Q: What does r²SCAN give for ordered Mo₀.₅W₀.₅Ge in No. 4?
A: The mean distance from the W site to its 13 nearest neighbours is 2.845 Å.